Calculated properties

## Li2BeGeS4 (space group I-4)
DFT-r2SCAN results
mean Bader charge (Li): 0.89 e
mean Bader charge (Be): 1.68 e
mean Bader charge (Ge): 1.45 e
mean Bader charge (S): -1.22 e

## Cs3HBr2 (space group P-3m1)
r2SCAN with spin–orbit coupling results
valence spin splitting: 0.00 meV
valence spin splitting coefficient α: 0.00 eV Å
conduction spin splitting: 0.00 meV
conduction spin splitting coefficient α: 0.00 eV Å

## Ba4SnTe5 (space group I4/mmm)
r2SCAN+rVV10 shifted to the HSE06 gap results
calculated onset above band gap: 0.00 eV
onset of direct absorption at 10 per μm: 1.74 eV
direct absorption at 589 nm: 30 per μm
efficiency of an ideal solar cell 0.5 μm thick by direct absorption: 32.3 %

## Zr5PtSb3 (space group P63/mcm)
DFT-r2SCAN results
colour CIELAB (L*): 76
colour CIELAB (a*): 2
colour CIELAB (b*): 8
colour CIELAB (C*): 8